## Ca6Cu2PdAu3 (Cmmm)
SCAN results
remark: doubtful: it includes the strain energy of another functional's geometry
mixing energy relative to Ca$_{2}$PdAu and Ca$_{2}$CuAu in the P4/mmm structure: -2.062 meV/atom